First-principles data

| Crystal | Symmetry | System | Method | Work function [eV] |
|---|---|---|---|---|
| CuAl2-type Ta2Ni | I4/mcm | (103) facet, spin-unpolarized | r2SCAN | 4.16 |